We ran r2SCAN meta-GGA on Hf3TiN4 (R-3m) and found that its modulus of elasticity in shear is 175 GPa and its modulus of elasticity is 433 GPa.
We ran r2SCAN meta-GGA on Mo2 Ni1 P1 (C2/m) and found that its modulus of elasticity in shear is 100 GPa and its modulus of elasticity is 267 GPa.